Compound  System  Theory  Remark  Initial-state ΔBE(O 1s) vs. the O mean in the defect-free film [eV]  ΔEB(O 1s, initial state) with respect to the same site in the defect-free cell [eV]
amorphous-phase InGaZnO4  O atom (bonded to 1 In, 1 Ga and 2 Zn; 2.87 Å from the defect) at interstitial H (charge -1; as H on metal; nearest metals In at 1.8 Å, In at 2.0 Å, Ga at 2.7 Å, Zn at 2.7 Å and Zn at 3.0 Å)  r2SCAN meta-GGA  not checked against measurements; a learned potential made the glass; usually not the lowest form at this charge; includes a lasting rearrangement of the glass; without the cell's charged background, about 0.2 eV higher per unit of positive charge; with the core hole its sign may differ  -0.05  0.01